Q: What does ωB97M-V//r²SCAN+rVV10 give for the reaction Sr* + 2 F* + 2 CF3COOH(g) → Sr vacancy + Sr(CF3COO)2(g) + 2 HF(g) at a top Sr atom (originally bonded to 7 F) on SrF₂ (111) (1.29 nm² cell) (remark: r2SCAN+rVV10 missed its lab check on which materials etch)?
A: The overall ΔE per removed atom is 5.70 eV.

Q: What does RPBE//r²SCAN+rVV10 give for the reaction Ni* + 2 HCl(g) + TMEDA(g) → NiCl2(TMEDA)(g) + H2(g) (TMEDA = tetramethylethylenediamine) at the added Ni atom (originally bonded to 3 Ni) on Ni(111) with an adatom (1.30 nm² cell) (remark: not checked against measurements)?
A: The overall ΔE per removed atom is -1.35 eV.

Task: estimate the RPBE//r²SCAN+rVV10 result for the reaction Zr* + 4 F* + SiH4(g) → Zr vacancy + ZrHF3(g) + SiH3F(g) at a top Zr atom (originally bonded to 6 F) on β-ZrF₄ (1̄11) facet (1.80 nm² cell) (remark: r2SCAN+rVV10 missed its lab check on which materials etch).
Answer: overall ΔE per removed atom 1.66 eV

Q: What does rev-vdW-DF2//r²SCAN+rVV10 give for the etch reaction ZnF2(s) + CF3COOH(g) → ZnF(CF3COO)(g) + HF(g) of ZnF₂ (bulk) [P42/mnm] (remark: only r2SCAN+rVV10 has a lab check's verdict)?
A: The overall ΔE per removed atom is 2.12 eV.

Q: What does RPBE//r²SCAN+rVV10 give for the reaction Al* + 3 F* + 3 CF3COOH(g) → Al(CF3COO)3(g) + 3 HF(g) at the added Al atom (originally bonded to 5 F) on α-AlF₃ (011̄2) surface with one additional AlF₃ unit on it (1.92 nm² cell) (remark: r2SCAN+rVV10 missed its lab check on which materials etch)?
A: The overall ΔE per removed atom is 2.29 eV.

Task: estimate the r²SCAN+rVV10 result for the reaction Hf* + 4 F* + H(Me2amd)(g) → Hf vacancy + HfF3(Me2amd)(g) + HF(g) (Me2amd = N,N'-dimethylacetamidinate) at a top Hf atom (originally bonded to 6 F; already out on the surface, 6.3 Å from its lattice site) on F-covered monoclinic HfO₂(1̄11), 18.3 F atoms/nm² (in a rebuilt form of the surface, 1.31 nm² cell) (remark: this method missed its lab check on which materials etch; the surface has many rebuilt forms, and lower ones may exist; the surface is metastable, as it has a lower form).
Answer: overall ΔE per removed atom 2.79 eV

Q: What does RPBE//r²SCAN+rVV10 give for the reaction Fe* + 3 F* + SiBr4(g) → Fe vacancy + FeF2Br(g) + SiFBr3(g) at a top Fe atom (originally bonded to 5 F) on FeF3(01-12) at its fivefold site (1.33 nm² cell) (remark: r2SCAN+rVV10 missed its lab check on which materials etch)?
A: The overall ΔE per removed atom is 1.64 eV.

Q: What does HSE06-D3(BJ)//r²SCAN+rVV10 give for the reaction Ga* + 3 F* + SiBr4(g) → Ga vacancy + GaF2Br(g) + SiFBr3(g) at a top Ga atom (originally bonded to 6 F) on GaF₃(011̄2) surface at a six-coordinate site (2.01 nm² cell) (remark: r2SCAN+rVV10 missed its lab check on which materials etch)?
A: The overall ΔE per removed atom is 3.07 eV.

Task: estimate the rev-vdW-DF2//r²SCAN+rVV10 result for the reaction Hf* + 4 F* + 2 Al(CH3)3(g) → Hf vacancy + HfF2(CH3)2(g) + 2 AlF(CH3)2(g) at a top Hf atom (originally bonded to 6 F) on HfF₄ (1̄11) (1.78 nm² cell) (remark: r2SCAN+rVV10 missed its lab check on which materials etch).
Answer: overall ΔE per removed atom 2.71 eV

Task: estimate the RPBE//r²SCAN+rVV10 result for the etch reaction LaF3(s) + 3 CF3COOH(g) → La(CF3COO)3(g) + 3 HF(g) of LaF₃ (bulk) [P-3c1] (remark: only r2SCAN+rVV10 has a lab check's verdict).
Answer: overall ΔE per removed atom 2.51 eV

Q: What does HSE06-D3(BJ)//r²SCAN+rVV10 give for the etch reaction InF3(s) + CH3SH(g) → InF2(SCH3)(g) + HF(g) of InF₃ (bulk) [R-3c] (remark: only r2SCAN+rVV10 has a lab check's verdict)?
A: The overall ΔE per removed atom is 2.73 eV.

Q: What does ωB97M-V//r²SCAN+rVV10 give for the etch reaction CdF2(s) + C2H6(g) → CdF(C2H5)(g) + HF(g) of CdF₂ (bulk) [Fm-3m] (remark: only r2SCAN+rVV10 has a lab check's verdict)?
A: The overall ΔE per removed atom is 3.74 eV.